First-principles data

* ZnTe:Ga (F-43m, [Ga] = 1.1×10²¹ cm⁻³, 6.25% of the Zn sublattice), periodic array of neutral dopants, at the undoped r2SCAN+rVV10 lattice, no spin-orbit coupling: HSE06 on r2SCAN geometries (remark: not checked against measurements; its carriers are neither clearly free nor bound) mean energy of the minority-spin Ga s level in the conduction band (above the valence band edge) 2.42 eV, bottom of the minority-spin Ga s level in the conduction band (above the valence band edge) 2.26 eV, top of the minority-spin Ga s level in the conduction band (above the valence band edge) 2.48 eV, filling of the minority-spin Ga s level in the conduction band 0.0 %, share on Ga of the minority-spin Ga s level in the conduction band 32 %
* amorphous In-Ga oxide (In:Ga = 1:2), O atom (of a hydroxyl; neighbours Ga at 1.90 Å (which has 4 O), Ga at 1.95 Å (5 O); H at 1.002 Å; 1.0 Å from the defect) at interstitial H (charge +1; as a hydroxyl; nearest metals Ga at 2.2 Å, Ga at 2.4 Å, Ga at 2.5 Å, In at 2.9 Å and Ga at 3.3 Å), 1 eV broadening, energy scale calibrated to ZnO's measured peak: LAK with a full core hole on r2SCAN geometries (remark: such values missed their lab check; a learned potential made the glass) onset of the O K-edge absorption (where the cross-section reaches 0.25 Mb) 533.63 eV, centroid of the O K-edge absorption (over 528 to 548 eV) 539.93 eV, peak energy of the O K-edge absorption (1st of 2 peaks) 537.1 eV, peak energy of the O K-edge absorption (2nd of 2 peaks) 539.9 eV